Formula; System; Theory; Remark; Electric quadrupole coupling constant C_Q of the O-17 nucleus [MHz]
amorphous InGaZnO4 (a-InGaZnO4); "O atom (bonded to 3 In and 2 Ga; 3.25 Å from the defect) at an O vacancy holding one H (charge +1; as H on metal; the missing O was bonded to 2 In, 1 Ga and 1 Zn; nearest metals Ga at 2.0 Å, In at 2.3 Å, Zn at 2.3 Å, In at 2.4 Å and Zn at 3.3 Å)"; HSE06 on r2SCAN geometries; "such values missed their lab check; a learned potential made the glass; the sign means little, as η is near 1"; -2.80